First-principles data

| Crystal | Space group | Case | Theory | Least direct gap by G0W0 from HSE06 [eV] | Excess of the least direct gap over the band gap by G0W0 from HSE06 [eV] | observed |
|---|---|---|---|---|---|---|
| BiClF8 | Cmcm | - | G0W0 from HSE06 | 7.15 | 0.00 | - |
| AgCsO | Cmcm | - | G0W0 from HSE06 | 3.47 | 0.09 | - |
| LaLiMgSb2 | P3m1 | start: HSE06 | G0W0 from HSE06 | 1.84 | 0.72 | - |
| Cs3F4O5V2 | P1 | start: HSE06 | G0W0 from HSE06 | 6.02 | 0.00 | - |
| CsPbF3 | R3c | - | G0W0 from HSE06 | 6.71 | 0.03 | - |
| rock salt MgSe | Fm-3m | - | G0W0 from HSE06 | 4.45 | 0.74 | MgSe (zinc blende, F-43m): band gap 4.05 eV (300 K) |